DFT results

At the HSE06 level, the (0001) surface plane of B6O (boron suboxide) (space group R-3m, rhombohedral) (O-terminated, with 3 B beneath, from the bulk band edges) shows an electron affinity (EA) of 3.10 eV.

According to r2SCAN, a Sn dopant on a Si site (SnSi) in α-quartz silica (space group P3221, trigonal) has an acceptor ionization energy (0/-) of 5.22 eV.

At the HSE06 level, an O interstitial (O_i) in KLi4NbO5 (potassium lithium niobium oxide) (space group P-1, triclinic) (remark: further charges may be stable) shows a (2+/0) thermodynamic transition level above the valence band edge of 0.68 eV, a (2+/0) thermodynamic transition level below the conduction band edge of 4.91 eV, a (0/2-) thermodynamic transition level above the valence band edge of 3.11 eV and a (0/2-) thermodynamic transition level below the conduction band edge of 2.48 eV.

At the HSE06 level, a complex of a Sn dopant on a Hf site and a S dopant on an O site (SnHf–SO) in monoclinic hafnia (space group P21/c, monoclinic) (remark: S_O–Sn_Hf(+8) has rearranged away from the named sites; the host may rearrange around S_O–Sn_Hf(+8); S_O–Sn_Hf(+8) may not be converged; the host may rearrange around S_O–Sn_Hf(+6); S_O–Sn_Hf(+6) may not be converged; a level of S_O–Sn_Hf may be missing) shows a (8+/6+) thermodynamic transition level above the valence band edge of 0.28 eV and a (8+/6+) thermodynamic transition level below the conduction band edge of 5.40 eV.

At the r2SCAN+rVV10 with HSE06 band edges level, C on As's site in SrCaMgSbAs (space group Cmc21) shows a no. of unpaired e⁻ (charge 0) of 1 and a no. of unpaired e⁻ (charge -1) of 0.00.

According to r2SCAN+rVV10, Sr3Sn5S12 (space group Ia-3d) has a mean atomic volume of 25.8 Å³/atom.

At the HSE06 level, YAsSe4 (space group P-1, triclinic) shows a calculated monolayer band gap of 1.78 eV.

At the r2SCAN level, the LiYSiO4 (001) surface (space group P21/c, monoclinic) (O-terminated, with O and Li beneath, from the bulk band edges) shows an electron affinity (EA) of 2.00 eV.

At the r2SCAN level, the η-Ti3NiAl2O (110) surface (Al-terminated, with 2 Ti beneath) shows a work function Φ of 3.67 eV.

At the HSE06 level, the (010) surface plane of NaNd2OsO6 (sodium neodymium osmium oxide) (space group P21/c, monoclinic) (O-terminated, with O beneath, from the bulk band edges) (remark: 4f levels left out) shows an electron affinity (EA) of 3.24 eV.

At the r2SCAN level, the (310) surface plane of MgCd2O3 (magnesium cadmium oxide) (space group Cmc21, orthorhombic) (O-terminated, with MgCd2O2 beneath) shows a filled surface-state level above E_v of 0.31 eV and a mean tensile surface stress (τ_11 + τ_22)/2 of -1.2 N/m.

At the r2SCAN level, the (10-10) surface plane of Ta10Ga6C (tantalum gallium carbide) (space group P-31m, trigonal) (terminated by 2 Ga, with 2 Ta beneath) shows an outward shift δz of outer Ga atoms with respect to mid-slab of 0.07 angstrom.

According to r2SCAN+rVV10, the (20-1) surface plane of Ba3Mg2As4 (barium magnesium arsenide) (space group C2/m, monoclinic) (terminated by half a plane of Ba, with As beneath) has a mean tensile surface stress (τ_11 + τ_22)/2 of 0.5 N/m.

According to r2SCAN, a neutral O vacancy in rhombohedral LaGaO3 (space group R-3c) (O-rich) has a formation energy without structural relaxation of 5.80 eV and a ΔM_tot of 0.0 Bohr magnetons.

At the r2SCAN with HSE06 band edges level, Cl on O's site in K2NiF4-type Ca2SiO4 (space group I4/mmm) (site 4e at 0 0 0.16) shows a (+/0) thermodynamic transition level above the valence band edge of 6.09 eV and a donor ionization energy (+/0) of 0.04 eV.

According to r2SCAN, the (10-11) surface plane of Ce3AlTiS7 (cerium aluminum titanium sulfide) (space group P63, hexagonal) (terminated by half a plane of S, with half a plane of S and Ti beneath, from the bulk band edges) has an ionization potential (IP) of 4.60 eV.

At the HSE06 level, a complex of a S vacancy and a F dopant on a S site (VS–FS) in 2H-molybdenum disulphide (space group P63/mmc, hexagonal) shows an acceptor ionization energy (0/-) of 0.91 eV and a (0/-) thermodynamic transition level below the conduction band edge of 0.53 eV.

At the r2SCAN level, the (001) surface plane of Rb7Au5O2 (rubidium gold oxide) (space group Immm, orthorhombic) (Au-terminated, with 2 Rb beneath, from the bulk band edges) shows an electron affinity (EA) of 2.41 eV.

According to DD-RSH-CAM, O vacancy in Ag2InGaO4 (space group P-3m1) (site 2d at 1/3 2/3 0.42) (remark: further charges may be stable) has a (2+/+) thermodynamic transition level above the valence band edge of 1.32 eV, a (2+/+) thermodynamic transition level below the conduction band edge of 1.10 eV, a (+/0) thermodynamic transition level above the valence band edge of 1.88 eV and a donor ionization energy (+/0) of 0.53 eV.

According to r2SCAN with HSE06 band edges, a P dopant on a Si site (PSi) in BaY2Si2O7F2 (space group P-1, triclinic) (lattice site 2i, frac. coords [0.37, 0.75, 0.57]) has a no. of unpaired e⁻ (charge +1) of 0.00, a no. of unpaired e⁻ (charge 0) of 1, a no. of unpaired e⁻ (charge -1) of 0.00 and a no. of unpaired e⁻ (charge -3) of 0.00.

According to HSE06, the ordered Sr0.5Ca0.5Se0.5S0.5 (10-17) surface (space group R3m, rhombohedral) (terminated by half a plane of Ca, with S beneath, from the bulk band edges) has an ionization potential (IP) of 4.79 eV.

At the r2SCAN level, the intermetallic Gd4MgRh (110) surface (space group F-43m, cubic) (Mg-terminated, with Rh, 5 Gd and Gd6Mg2Rh2 beneath) shows a mean tensile surface stress (τ_11 + τ_22)/2 of 0.6 N/m.

According to r2SCAN, a randomly mixed alloy of Ta0.5Nb0.5N (space group P-6m2, hexagonal) has a formation energy per atom of -1.34 eV atom⁻¹.

At the r2SCAN+rVV10 with HSE06 band edges level, Te on the Se site (TeSe) in ordered AgAlTe1.5Se0.5 (space group C2, monoclinic) (defect formation energy minimized over growth conditions) shows a defect formation energy at mid-gap of -0.05 eV.